Calculated properties

HSE06 on r²SCAN geometries gives the metal with the most spin at an O vacancy holding two H (charge +1; with a neutral H atom or a hole on O) in am-InGaZnO4 (remark: not checked against measurements; a learned potential made the glass; the isotropic part lacks core polarization; such forms are almost never the stable ones; some sites aren't minima in HSE06; most sites ionize in HSE06) an isotropic ⁶⁷Zn hyperfine coupling (mean over 5 sites where that is Zn) of -63.0 MHz, an isotropic ⁶⁷Zn hyperfine coupling (lowest of 5 sites where that is Zn) of -86.0 MHz, an isotropic ⁶⁷Zn hyperfine coupling (highest of 5 sites where that is Zn) of -48.0 MHz and a scatter (1σ) of the isotropic ⁶⁷Zn hyperfine coupling (over 5 sites where that is Zn) of 15 MHz.